compound; case; functional; remark; activation barrier relative to the adsorbed reactant [eV]; saddle-point energy with respect to the gaseous reactant [eV]
splitting of BH2OC(CH3)(CHC(CH3)(O))* on Rh(111) into co-product adsorbates acetylacetonate (acac*) and BH2*; acac: acetylacetonate; rev-vdW-DF2; this method missed its lab check; 0.57; -1.27